First-principles data

Crystal  Symmetry  Case  Functional  Remark  Result
ordered Sn$_{0.5}$Ge$_{0.5}$Se$_{0.625}$Te$_{0.375}$  Pm, monoclinic  -  r2SCAN+rVV10  -  directionally averaged hole effective mass (harmonic mean) 0.347 m_e
ordered AlP$_{0.8}$Sb$_{0.2}$  Cm, monoclinic  -  EV93  -  directionally averaged hole effective mass (harmonic mean) 0.367 m_e
Fr$_{4}$OCl$_{2}$  I4/mmm, tetragonal  -  N12  doubtful  directionally averaged hole effective mass (harmonic mean) 0.887 m_e
ordered BaCd$_{0.5}$Zn$_{0.5}$OS  P3m1, trigonal  -  r2SCAN  -  directionally averaged hole effective mass (harmonic mean) 0.742 m_e
Sb$_{6}$S$_{4}$Te$_{5}$  Cm, monoclinic  two-dimensional (2D) nanosheet, 2 layers thick  LDA  -  directionally averaged hole effective mass (harmonic mean) 0.769 m_e
MnMg$_{2}$I$_{4}$Br$_{2}$  C2/m, monoclinic  -  r2SCAN+rVV10  doubtful  directionally averaged hole effective mass (harmonic mean) 0.935 m_e
Lu3In3Te2Se4  P1  -  PBEsol  doubtful: it relaxed to a cell whose proportions differ from the given one's by over 8%  directionally averaged hole effective mass (harmonic mean) 0.357 m_e; excess enthalpy over a mechanical mixture of R3m LuInSe$_{2}$ and R3m LuInTe$_{2}$ 5.226 meV atom⁻¹
Na2Li2ZrS4  C2/m  -  PBEsol  doubtful  directionally averaged hole effective mass (harmonic mean) 0.743 m_e
ordered Sn$_{0.25}$Ge$_{0.75}$SSe  P222, orthorhombic  -  MN15-L  -  directionally averaged hole effective mass (harmonic mean) 2.973 m_e
ReTl$_{2}$Br$_{6}$  C2/m, monoclinic  two-dimensional (2D) nanosheet, 2 layers thick  HSE06  not the ground state; doubtful  directionally averaged hole effective mass (harmonic mean) 1.288 m_e
HfLi$_{2}$K$_{2}$Se$_{4}$  C2/m, monoclinic  -  r2SCAN  doubtful  directionally averaged hole effective mass (harmonic mean) 0.598 m_e
Sn3Si2GeN8  Cm  -  HSE06  -  directionally averaged hole effective mass (harmonic mean) 0.681 m_e; G$_{H}$ 129.2 GPa; Hill-averaged Young's modulus 328.0 GPa; excess enthalpy over a mechanical mixture of Imm2 Sn$_{3}$Ge$_{3}$N$_{8}$ and Imm2 Sn$_{3}$Si$_{3}$N$_{8}$ 18.31 meV atom⁻¹; Poisson's ratio from the Hill-averaged bulk and shear moduli 0.269; theoretical Vickers hardness (H$_{v}$, empirical model) 19.51 GPa